DFT results

compound & case & theory & remark & defect formation energy, q = +1 [eV] \\
\hline
an O vacancy holding one H in amorphous Ga-Sn-Zn oxide (Ga:Sn:Zn = 1:2:4) & mean over sites, Fermi level at the conduction band minimum, against ½O2 and ½H2 & DD-PBE0 & a learned potential made the glass; not checked against measurements & 3.60 \\